Computed values

Compound, Space group, Case, Theory, Remark, Result, experimental value
LiNbO3-type lithium tantalate, -, "scandium substituting for lithium, substitution level 1/8", hybrid DFT (HSE06), "doubtful: the moment doesn't fit the electron count, so bands are partly filled on this k-mesh", computed widest gap near the Fermi level 4.831 eV; computed gap between filled and empty levels 0.000 eV; net spin moment of the cell 0.750 μB; largest spin moment on one atom 0.174 μB, undoped LiTaO3 (R3c): band gap 4.7 eV
Cd₃Zn₄Te₇, No. 1, "indium substituting for cadmium (site 2 of 3), substitution level 1/6", hybrid DFT (HSE06), -, computed widest gap near the Fermi level 1.331 eV; computed gap between filled and empty levels 0.000 eV, -
InSiTe₃, No. 162, "aluminum substituting for indium, substitution level 1/6", HSE06+D3(BJ), -, computed widest gap near the Fermi level 1.008 eV; computed gap between filled and empty levels 1.008 eV, -
yttrium(III) selenide, No. 12, "neutral selenium-site vacancy (site 1 of 2), 30-atom host supercell", DD-r2SCANH, "doubtful: the moment doesn't fit the electron count, so bands are partly filled on this k-mesh", computed widest gap near the Fermi level 1.333 eV; computed gap between filled and empty levels 0.000 eV; net spin moment of the cell 1.5 μB; largest spin moment on one atom 0.102 μB, -